harmonic free energies on rev-vdW-DF2 gives an adlayer of NH3 on Al/Cu-terminated η2-CuAl(001) (axes b < c < a) (1.23 nm² cell) (remark: not checked against measurements; rough, and ignores reactions) an equilibrium adlayer density at 200 °C in 10 Pa NH$_3$ of 0.0 per nm², an equilibrium adlayer density at 300 °C in 10 Pa NH$_3$ of 0.0 per nm² and an equilibrium adlayer density at 400 °C in 10 Pa NH$_3$ of 0.0 per nm².